First-principles data

Within r2SCAN, Na$_2$RuO$_2$Cl$_4$ (space group No. 139) (remark: without LO-TO splitting) is found to have a top zone-centre optical mode of 906 cm^-1.
Within PBEsol, Pd$_7$Zn (space group No. 139) (remark: without LO-TO splitting) is found to have a top zone-centre optical mode of 232 cm^-1.